F-terminated amorphous SiO2 (4.1 F nm⁻²), butanethiol adsorbed, supercell area of 1.45 nm² by ωB97M-V//r2SCAN+rVV10 (remark: not checked against measurements; one patch of a glass that a learned potential made; the slab has a lower form) => molecular adsorption energy (negative if bound) -0.72 eV